Computed values

compound  symmetry  case  functional  calculated direct gap E_g,dir [eV]
In4S5Se  C2  +1% uniaxial strain along [100]  GGA-PBEsol  0.456
AlB6N7  Fmm2  -  PBEsol+D3  3.570